DFT results

SiCl4 adsorbed on bare cubic TaN(100), distorted, coverage 0.65 per nm², intact by r²SCAN+rVV10 (remark: partly dissociated, with a bond stretched by over 18%; the thin slab distorts; the surface is metastable, as it has a lower form; at best metastable, as a reacted form is lower in r2SCAN+rVV10) -> surface distortion energy 0.80 eV, deformation energy of the adsorbate 5.50 eV, adsorbate-surface interaction energy relative to the deformed fragments -9.29 eV, nonlocal correlation contribution to the adsorption energy (dispersion) -0.64 eV, ΔE_ZPE on adsorption -0.01 eV, highest harmonic vibrational frequency of the adsorbate 519 cm-1